At the r²SCAN level, Zr3PtCu2Al3 (P-62m) shows an ε2^inter(0.5 eV) of 38, an ε2^inter(0.75 eV) of 41, an ε2^inter(1 eV) of 34, an ε2^inter(1.25 eV) of 34, an ε2^inter(1.5 eV) of 25 and an ε2^inter(2 eV) of 21.